Simulation summary

Calculations on the reaction 1/2 O2(g) → O(surface) on diamond(100)-(2×1), with one H on each dimer atom, after adsorbing 15.8 O per nm² (1.01 nm² cell) with r2SCAN+rVV10 (remark: this method missed its lab check on metals) yield a ΔE$_{r}$ averaged over coverage from 0 to this value of -1.71 eV and a mean energy change of the reaction on going from 7.9 nm⁻² to this coverage of -1.54 eV.